crystal, symmetry, method, mean atomic volume [A^3/atom]
V4Cr, I4/m, HSEsol, 12
MgYAu2Cd2, P-3m1, HSE12s, 21